tetragonal Zn3NbAu4 (P4/mmm) by mTASK => density of states N(E) averaged over approximately EF ± 0.2 eV 0.344 states/eV per atom
Ru4Zn3Sn (I4/mmm) by SCAN+rVV10 => density of states N(E) averaged over approximately EF ± 0.2 eV 1.300 states/eV per atom
cubic Li2NiIn (F-43m), lattice fixed to that of Li2PtIn by vdW-DF-cx => density of states N(E) averaged over approximately EF ± 0.2 eV 0.516 states/eV per atom, Fermi velocity averaged over the Fermi surface 6.281 10⁵ m/s, highest spin magnetic moment among all atomic sites 0.000 μ_B, VRH Poisson's ratio 0.263, longitudinal wave velocity of the polycrystalline aggregate 3.963 km/s, aggregate shear-wave velocity VS 2.247 km/s
hexagonal Ba3Mg3In2Ga (P-62m), +1% isotropic strain within the (11-20) plane by r2SCAN+SOC => density of states N(E) averaged over approximately EF ± 0.2 eV 0.850 states/eV per atom, strain energy Es 0.825 meV atom⁻¹, mean in-plane stress σ∥ (positive = tensile) 0.432 GPa
orthorhombic Au2CdGeSe4 (Amm2) by BEEF-vdW => density of states N(E) averaged over approximately EF ± 0.2 eV 0.520 states/eV per atom
Ni2C (Pnnm) by LDA => density of states N(E) averaged over approximately EF ± 0.2 eV 0.238 states/eV per atom
tetragonal Nb3P2 (P4/mbm) by HSE06 => density of states N(E) averaged over approximately EF ± 0.2 eV 0.512 states/eV per atom
trigonal Ge3SSe3Te2 (P3m1), -2.4% isotropic strain within the (0001) plane by rev-vdW-DF2 => density of states N(E) averaged over approximately EF ± 0.2 eV 0.447 states/eV per atom, mean in-plane stress σ∥ (positive = tensile) -3.051 GPa
trigonal WTiSi3C5 (P3m1) by HSE06 => density of states N(E) averaged over approximately EF ± 0.2 eV 0.238 states/eV per atom
HfTiMoPd (P4mm), +2.4% biaxial strain in the (001) plane by HSE06 => density of states N(E) averaged over approximately EF ± 0.2 eV 0.500 states/eV per atom, Fermi velocity averaged over the Fermi surface 5.490 10⁵ m/s
LaNiO2 (R-3m), on the lattice of GdNiO2 by MGGAC (remark: doubtful) => density of states N(E) averaged over approximately EF ± 0.2 eV 1.152 states/eV per atom, spin polarization near the Fermi level -100 %
rhombohedral TiHfN2 (R-3m) by PBEsol => density of states N(E) averaged over approximately EF ± 0.2 eV 0.386 states/eV per atom, Fermi velocity averaged over the Fermi surface 6.618 10⁵ m/s